compound; space group; case; theory; remark; result
Al2S3; C2/m; neutral Al-on-S antisite (site 3 of 3), 60-atom cell; DFT (r2SCAN); -; "average outward relaxation of the first-neighbor shell around the defect 0.030 angstrom; largest atomic shift in the host crystal 0.443 angstrom"
Ti-Nb-Fe compound Ti₃NbFe₂; P4/mmm, no. 123; (110) face, slab thickness = 8.3 Å; MGGAC; -; average DOS within approximately ±0.2 eV of the Fermi level 0.882 states/eV per atom
scandium indium aluminum nitride ScIn₂AlN₄; Amm2, no. 38; Sc-site Ti, 1-in-4 replacement; DFT (r2SCAN); -; "calculated largest gap near EF 1.679 eV; calculated electronic gap between occupied and empty levels 0.000 eV"
YBiO2I2; P4mm; neutral Bi interstitial, 24-atom cell, from the pure elements; optB86b-vdW; doubtful: it includes the strain energy of another functional's geometry; energy of formation 4.45 eV
sodium strontium tin chloride Na₂SrSnCl₆; R3, no. 146; -; hybrid DFT (HSE06); -; "calculated largest gap near EF 4.665 eV; calculated electronic gap between occupied and empty levels 4.665 eV"
Cu₂ZnGeS₂Se₂(110) surface; Pmn2₁, no. 31; slab thickness = 10.0 Å; DFT (PBEsol); -; valence band maximum below the vacuum level 4.98 eV
Zr-Nb-Pt compound Zr₂NbPt₉; P4/mmm, no. 123; neutral C at an interstitial site, 24-atom supercell, referenced to the pure elements; hybrid DFT (HSE06); doubtful: it includes the strain energy of another functional's geometry; energy of formation 2.30 eV
TiPtO4; I41md; (110) surface, 13.8 Å film; HSE12+SOC; -; CBM depth below vacuum 5.90 eV
platinum telluride PtTe₅; Cmmm, no. 65; -; DFT (PBEsol); without LO-TO splitting; highest Γ-point phonon frequency 166 cm^-1
Sc₄As₃Se; Cmmm, no. 65; Se-site S, 1-in-4 replacement; DFT (r2SCAN); -; average DOS within approximately ±0.4 eV of the Fermi level 0.260 states/eV per atom
Ta-Mo compound Ta₃Mo₅; P4/mmm, no. 123; Mo-site W (next to 2 Mo and 6 Ta), 1-in-20 replacement; DFT (r2SCAN); -; "unit cell dimension a 6.403 angstrom; cell parameter along the c axis 3.202 angstrom; doped-site bond distance d_avg, averaged over the 8 nearest neighbours 2.777 angstrom; per-atom volume change ΔV/V0 0.051 %"
indium bismuth telluride InBiTe₂; R3m, no. 160; -; hybrid DFT (HSE06); -; "calculated largest gap near EF 0.557 eV; calculated electronic gap between occupied and empty levels 0.557 eV"